First-principles data

Compound  Space group  Method  Bulk modulus [GPa]
MnPt$_{4}$Al$_{3}$  I4/mmm  r2SCAN  197
Mg6Sn7O20  P-1  r2SCAN  151